formula & space group & case & functional & result \\
\hline
ZrNCl & R-3m & - & r2SCAN+rVV10 & E_exf per unit area 15.4 meV/Å²; exfoliation energy 29 meV atom⁻¹; ionisation energy of the monolayer 6.95 eV; electron affinity EEA of the free-standing monolayer 4.76 eV \\
α-alumina & - & Cl-for-O substitution complexed with a Mg-for-Al substitution & PBE0 & Eb (Cl_O• + Mg_Al• ⇌ (Cl_O–Mg_Al)••, energy released on pairing) 1.01 eV; Eb (Cl_O• + Mg_Al′ ⇌ (Cl_O–Mg_Al)×, energy released on pairing) 0.78 eV \\